## Mo (space group No. 229), Os(Mo) center
LAK + defect scattering theory results
residual resistivity per atomic percent in the dilute limit: 1.46 μΩ cm per at.%

## α-Bi₂Te₃, Crᵢ center
DD-RSH-CAM results
remark: a lower state may be missing; this method missed its lab check on levels
zero-phonon line energy E_ZPL for capture of a hole by the defect with charge +1: 0.52 eV
reorganization energy for hole capture by the q = +1 defect: 0.14 eV
free-to-bound emission peak (radiative hole capture, initial q = +1): 0.38 eV
full width at half maximum of the emission band at room temperature for hole capture at charge +1: 0.20 eV

## Si(100)-(2×1), with one H on each dimer atom, after replacing 6.8 H per nm² by Cl, reaction H(surface) + HCl(g) → Cl(surface) + H2(g), 1.18 nm² cell
rev-vdW-DF2//r2SCAN+rVV10 results
remark: r2SCAN+rVV10 missed its lab check on metals
average ΔE of reaction over the coverage range from zero to the present coverage: -0.81 eV
mean reaction energy between 5.1 nm⁻² and this coverage: -0.77 eV

## OH-terminated amorphous HfO₂ (6.7 OH nm⁻²), full inhibitor layer of aniline (bound by aniline + OH* → C6H6N* + H2O), 1.19 nm² cell, 4.2 molecules per nm²
r2SCAN+rVV10 results
remark: this method missed its lab check on layers' densities and losses; one patch of a glass that a learned potential made; the full layer is unfavourable at 200 °C and 100 Pa
average reaction energy per molecule: 0.38 eV
reaction energy of putting back the most weakly held molecule: 0.74 eV

## freestanding (001)-oriented monoclinic ZrO₂ (P21/c) thin film with a thickness of 2 cation layers, bare
HSE06 on r2SCAN+rVV10 geometries results
remark: not checked against measurements; it may have no barrier to the lower form; only metastable; the k-mesh can miss a band edge
average ionization potential of the two surfaces: 7.87 eV
mean electron affinity of the two faces: 2.98 eV
calculated Eg (counting any surface states): 4.9 eV

## vitreous MgSiO₃, reaction Si-O + NH3 → Si-NH2 + H-O of one molecule with one Si-O bond, at one 1.63 Å bond picked as typical, with the attacked Si bonded to 4 O, and the leaving O to 2 Si at an angle of 125° to the bond
rev-vdW-DF2 on r2SCAN+rVV10 geometries results
remark: barely checked against measurements; a learned potential made the glass; other bonds change too; probably about 0.2 eV too low, to judge by coupled cluster on molecules; the search is unsure in glasses with a metal
reaction barrier measured from the free molecule and the empty glass: 2.85 eV

## SiCl3CH3 adsorbed on Si-terminated NbSi2(10-12)
detailed balance with unit sticking on rev-vdW-DF2 results
remark: this method missed its lab check on binding energies
lg(k_des/s⁻¹) at T = 200 °C: 12.1
lg(k_des/s⁻¹) at T = 300 °C: 12.7
lg(k_des/s⁻¹) at T = 400 °C: 13.1

## single Cu adatom on W(110) with 0.25 ML Pt substituted into the top layer
r2SCAN+rVV10 results
remark: the added element's arrangement is assumed
adatom–surface-atom exchange energy: -0.057 eV